Ru(cymene)(chd) adsorbed on Ru(10-15) precovered with 5.9 CO per nm², 1.69 nm² cell, chd: 1,3-cyclohexadiene, cymene: p-cymene
functional: rev-vdW-DF2
remark: an adsorbate's ring lies on the surface, and has nearly left its metal
shortest bond from adsorbate Ru to surface Ru: 2.48 Å
nearest surface Ru distance from adsorbate C: 2.17 Å
largest C-C bond length inside the adsorbate: 1.54 Å
longest ruthenium-carbon bond length in the adsorbate: 2.46 Å